DFT results

PBEsol ΔSCF on r2SCAN+rVV10 geometries run on bare NiSi(010), in the setting Pnma, whose b is the shortest axis, surface Ni atom (bonded to 5 Si, and to Zr of the adsorbate; 1.3 Å below the adsorbate-free surface's top heavy atom) beside intact adsorbed ZrCl4, coverage 0.89 per nm² (remark: its lab check passed, but had no case like this; the thin slab distorts; the surface is metastable, as it has a lower form; a bond of the surface opens) finished: core-level Ni 2p3/2 binding-energy shift (relative to the substrate's own line) = -0.46 eV
DD-PBE0 run on substitutional Cl on the O site in amorphous In-Ga-O (In:Ga = 1:5), on a threefold O site with Ga (1.85, 1.86 Å) and In (2.18 Å) neighbors in the defect-free host, Fermi energy at the conduction band edge, with respect to ½Cl₂ and ½O₂ (remark: a learned potential made the glass; not checked against measurements; one site in one model; includes a lasting rearrangement of the glass) finished: formation energy (charge -1) = 2.98 eV
ωB97M-V//r2SCAN+rVV10 run on chlorinated monoclinic HfO2(-111), with 9.2 Cl per nm², reaction Hf* + 4 Cl* + 4 Hhfac(g) → Hf vacancy + Hf(hfac)4(g) + 4 HCl(g) at a top Hf atom (originally bonded to 4 O and 3 Cl), 1.31 nm² cell (remark: r2SCAN+rVV10 missed its lab check on which materials etch; includes the strain of a crowded layer; may include a rearrangement of the surface) finished: overall reaction energy per atom removed = 0.04 eV
r2SCAN-D4//ωB97X-D3(BJ) run on intermediate minimum on the potential energy surface for the gas-phase ligand exchange WO₂Cl₂ + BH₃ → WH(O)₂Cl + BH₂Cl, singlet, whose only reacting bonds are the old W-Cl and the new W-H, off the path (remark: not checked against measurements) finished: enthalpy at 298 K relative to the separated reactants = -97.0 kJ/mol
PBEsol on r2SCAN geometries run on Cu atom inserted into amorphous SiBCN containing 8% H, in charge state +1, EF = (E_VBM + E_CBM)/2, averaged over the most favourable site per cell (remark: not checked against measurements; the glass is a bond-switching model; the guest binds to a flaw of the glass in some cells; the glass settled further in some cells) finished: solution energy (against bulk Cu) = 0.61 eV, solution energy (against a free Cu atom) = -3.46 eV
r2SCAN meta-GGA run on Al interstitial in a-Zn₂SiO₄, in charge state +1, mean value across supercells (remark: a learned potential made the glass) finished: Bader charge of Al (at the transition state of migration) = 2.58 e, net spin moment (at the transition state of migration) = 0 μB, distance from Al to its nearest atom (at the transition state of migration) = 1.73 Å, strain energy of the glass (at the transition state of migration) = 9.91 eV
r2SCAN+rVV10 run on non-crystalline TiO₂ with 4.1 surface OH groups per square nanometer, MoCl5 adsorbed on a full inhibitor layer of (dimethylamino)trimethylsilane (bound by SiMe3(NMe2) + H* → SiC3H9* + C2H7N; 3.4 per nm²), less one molecule per cell,, lateral cell area: 1.46 nm² (remark: not checked against measurements; one patch of a glass that a learned potential made) finished: molecular adsorption energy (negative if bound) = -0.94 eV
r2SCAN-D4//ωB97X-D3(BJ) run on gas-phase dissociative ionization e⁻ + SnMe2 → SnMe⁺ + CH3 + 2 e⁻ (remark: not checked against measurements) finished: thermochemical threshold energy at 0 K = 9.03 eV
LC-ωPBE-D3(BJ)/SMD//B3LYP-D4 run on the aqueous cleavage of the Si-N bond of Si(NH2)2F-NHSiH3 (a cluster model of silicon nitride) by water, 3 further explicit waters, in pure water, associative path (remark: this method missed its lab check) finished: Gibbs energy of the third intermediate relative to the separated reactants (adduct, 25 °C) = 21.9 kJ/mol, Gibbs energy of the fourth intermediate relative to the separated reactants (adduct, 25 °C) = 1.7 kJ/mol, Gibbs energy of the product complex relative to the separated reactants (25 °C) = -59.7 kJ/mol
PBEsol ΔSCF on r2SCAN+rVV10 geometries run on β-Si₃N₄(0001) termination carrying 6.0 OH + 6.0 NH per nm², N atom (in C8H25HfN4; bonded to 2 C and Hf; one of 3 alike) of reacted Hf(NMe2)4 (turned into C8H25HfN4 (with H from the slab, on O)), θ = 0.67 nm⁻² (remark: its lab check passed, but had no case like this; the surface is metastable, as it has a lower form; other products may be lower) finished: core-level N 1s binding energy (from the vacuum level of the adsorbate-free surface, calibrated to one measured line) = 403.00 eV, core-level N 1s binding-energy shift (relative to the substrate's own line) = 0.09 eV
ωB97M-V/SMD//B3LYP-D4 run on the aqueous cleavage of the Si-O bond of Si(OSiH3)2(CH3)-OSiH3 (a cluster model of a low-k organosilicate) by water, 3 further explicit waters, in pure water, associative path (remark: this method missed its lab check) finished: Gibbs energy barrier at 25 °C (largest rise from the reactants or any minimum reached first) = 113.4 kJ/mol, log10 of the Eyring rate per bond in s⁻¹ (25 °C, in pure water) = -7.1
r2SCAN meta-GGA run on Ca and Ti co-doped wurtzite GaN (16.7% and 16.7% of cation sites, respectively), (0001) film, -2% biaxial strain, one Ga₃₂Ca₈Ti₈N₄₈ SQS, single-domain (remark: not checked against measurements) finished: piezoelectric constant e33 = 0.66 C/m², piezoelectric constant e31 = -0.61 C/m², piezoelectric constant e15 = -0.38 C/m², piezoelectric constant e31,f of a clamped film = -0.88 C/m²
r2SCAN meta-GGA run on hafnon (HfSiO₄), phosphorus-for-silicon substitution (P_Si), M_tot = 0 μ_B at q = +1, M_tot = 1 μ_B at q = 0 (remark: one charge is never the lowest (negative U); the carrier changes its orbital on the way; such barriers missed their lab check, and real ones can be far lower) finished: classical capture barrier from the configuration-coordinate curves (hole capture at charge 0) = 1.10 eV
ωB97M-V//ωB97X-D3(BJ) run on gaseous RhOI2⁺, triplet, rearranged, cation of: diiodooxorhodium (remark: the singlet is spin-contaminated, so the true gap is probably about twice this) finished: electronic energy of the singlet relative to the triplet = 0.35 eV
harmonic transition-state theory on RPBE//rev-vdW-DF2 run on CCHCHCHC* → CHCHC* + CHC* on Al-terminated Al₃Ti(110) finished: log10 of the forward rate constant in s⁻¹ (200 °C) = 0.2, log10 of the forward rate constant in s⁻¹ (300 °C) = 2.5, log10 of the forward rate constant in s⁻¹ (400 °C) = 4.1, log10 of the backward rate constant in s⁻¹ (300 °C, per site at unit coverages) = 6.2
HSE06 hybrid DFT run on HfZrO4 in P21, Ta on Zr's site, an ordered alloy (remark: this method missed its lab check on levels) finished: emission width at 300 K (hole capture at charge 0) = 0.65 eV
rev-vdW-DF2 run on reaction RuO(EtCp)* → Ru(EtCp)* + O* on Ru(0001) (remark: this method puts whole depositions too far uphill) finished: reaction energy (each species adsorbed separately) = -0.62 eV
optB88-vdW//rev-vdW-DF2 run on elementary step *Al(CH₃)₂ + *WCl₅ → *Al(CH₃)₂Cl + *WCl₄ on the W(110) surface (remark: the same calculation in rev-vdW-DF2 missed its lab check; close to its periodic image, so may depend on the cell's size; only an estimate, as no saddle converged; further bonds break past the saddle) finished: activation barrier from the separately adsorbed reactants = 0.08 eV
PBE0-D3(BJ)//ωB97X-D3(BJ) run on gaseous Zr(OiPr), name: isopropoxozirconium (remark: not checked against measurements) finished: vertical ionization energy = 5.69 eV, adiabatic ionization energy = 5.63 eV, vertical electron affinity = 0.41 eV, adiabatic electron affinity = 0.52 eV, anion vertical detachment energy = 0.64 eV
r2SCAN meta-GGA run on planar-constrained hexagonal h-AlN with 16.7% of the cations replaced by Lu, in-plane lattice fixed to that of wurtzite (0001) at +3% biaxial strain, one Al₄₀Lu₈N₄₈ special quasirandom structure (remark: not checked against measurements) finished: energy relative to the wurtzite film = 200.6 meV per formula unit
transition-state theory on r2SCAN+rVV10 run on densified form of amorphous SiO₂, one HF molecule (remark: not checked against measurements; the glass is a bond-switching model; uncertain by an order of magnitude or more; a real film may be far more permeable; in some cells a lower path may be missing) finished: log10 of the permeability in mol/(m s Pa) (dilute gas, 200 °C, median over 5 cells) = -21.8, log10 of the permeability in mol/(m s Pa) (dilute gas, 400 °C, median over 5 cells) = -19.9, log10 of the permeability in mol/(m s Pa) (dilute gas, 900 °C, median over 5 cells) = -17.8
PBE0-D3(BJ)//ωB97X-D3(BJ) run on gas-phase dissociative electron attachment e⁻ + C6H5F → Ph⁻ + F, parent molecule: fluorobenzene (remark: not checked against measurements) finished: thermochemical threshold energy at 0 K = 4.45 eV
DD-PBE0 on HSE06 geometries run on cubic Y₂O₃ in Ia3̄, cubic, nitrogen-for-oxygen substitution (N_O), charge +3, spin 1, about C1 symmetry, nucleus: Y with 5 O at 2.15 to 2.30 Å and 1 N at 2.72 Å, 2.72 Å from the atom with the most spin (remark: this charge is never the stable one; the isotropic part lacks core polarization) finished: isotropic ⁸⁹Y hyperfine coupling a = -1.63 MHz, axial ⁸⁹Y hyperfine coupling b (A∥ = a + 2b) = -0.97 MHz
harmonic transition-state theory on rev-vdW-DF2 run on surface reaction N₂H₄(ads) + Br(ads) → NH₂NH(ads) + HBr(ads) on Mo(110) (remark: this method missed its lab check on barriers; only an estimate, as no saddle converged) finished: log10 of the forward rate constant in s⁻¹ (200 °C, per site at unit coverages) = -4.8, log10 of the forward rate constant in s⁻¹ (300 °C, per site at unit coverages) = -1.6, log10 of the forward rate constant in s⁻¹ (400 °C, per site at unit coverages) = 0.6, log10 of the backward rate constant in s⁻¹ (300 °C, per site at unit coverages) = 8.3
rev-vdW-DF2 on r2SCAN+rVV10 geometries run on single Fe atom on S-deficient freestanding monolayer 1T-ZrS₂, with a closest pair of S atoms removed from the top and bottom surfaces (remark: not checked against measurements; the empty opening is metastable; assumes that the spin changes freely) finished: barrier to pass through the sheet from where it lands = 1.17 eV
HSE06 hybrid DFT run on zinc-blende GaP in F-43m, S on P's site, with the pure elements as reservoirs (remark: not checked against measurements) finished: formation energy with Fermi level in mid gap = -0.01 eV, most stable charge with Fermi level in mid gap = 1 e, formation energy with Fermi level at valence band top (charge +1) = -1.14 eV, formation energy with Fermi level at valence band top (charge 0) = 1.04 eV
binary-encounter-Bethe (BEB) theory on Hartree-Fock orbitals with an ωB97M-V threshold run on gaseous GaH2(OSiMe3), name: dihydrido(trimethylsiloxo)gallium (remark: not checked against measurements) finished: peak total electron-impact ionization cross section = 16.9 Å², electron energy at the peak of the ionization cross section = 75 eV
ωB97M-V/C-PCM//B3LYP-D4 run on aqueous cleavage of the Ti-N bond of Ti(NH2)3-NHTi(NH2)3 (a cluster model of a nitrogen-rich nitride of Ti) by H3PO4, microsolvated by 3 extra waters, 1 mol/L etchant, metal binds the entering ligand first (remark: this method missed its lab check; the change with temperature is unreliable; rough, as its top isn't a saddle; the metal has fewer neighbors than in many solids, so may react far more easily than its film; the metal may hold too few waters; ωB97M-V's barriers on metals are below measured ones; forms with a further bridge, which can be much lower, were left out) finished: log10 of the Eyring rate per bond in s⁻¹ (80 °C, 1 mol/L of etchant) = 4.2, log10 of the Eyring rate per bond in s⁻¹ (160 °C, 1 mol/L of etchant) = 5.8
RPBE//rev-vdW-DF2 run on CHCHCHCCH* → CHCHCH* + CHC* on Si-terminated RhSi(011) (MnP type, lattice parameters b < a < c) (remark: not checked against measurements) finished: reaction energy (each species adsorbed separately) = -0.01 eV
ωB97M-V//ωB97X-D3(BJ) run on gaseous WSF4, name: tetrafluorosulfidotungsten finished: S 3p share of the orbital emptied by vertical ionization = 69 %, W 5d share of the orbital emptied by vertical ionization = 15 %, F 2p share of the orbital emptied by vertical ionization = 13 %, root-mean-square radius of the orbital emptied by vertical ionization = 1.6 Å
HISS run on near-interface C dangling bond backed by three Si, SiO₂ on 4H-SiC(11̄00), 0.4 Å into the 4H-SiC from interface 1, Fermi level at the VBM of 4H-SiC, against H2 molecules (remark: one site in one model; not checked against measurements) finished: formation energy from the H-passivated site (charge +1) = 2.53 eV, formation energy from the H-passivated site (charge 0) = 2.27 eV, formation energy from the H-passivated site (charge -1) = 4.51 eV
RPBE run on surface Si vacancy on Si-terminated ZrSi₂(130) (C49 structure), without reconstruction, thermodynamically most stable termination (remark: the same calculation in r2SCAN missed its lab check on pure metals' adatoms; a lower path may exist; this ideal face wouldn't be stable in equilibrium) finished: migration barrier (across [001]) = 1.93 eV